Calculated properties

crystal  case  method  remark  equilibrium trap charge state with the Fermi level at E_v of InAs [e]  thermodynamically stable charge state at E_F = E_CBM in InAs [e]
In_As near the HfO₂/In-terminated InAs(001) interface  5.0 Å into the InAs from interface 2, the lower cation-terminated (001) face of InAs against HfO2, at a site bonded to 4 In  TASK  one site in one model; shallow levels aren't counted  1  -1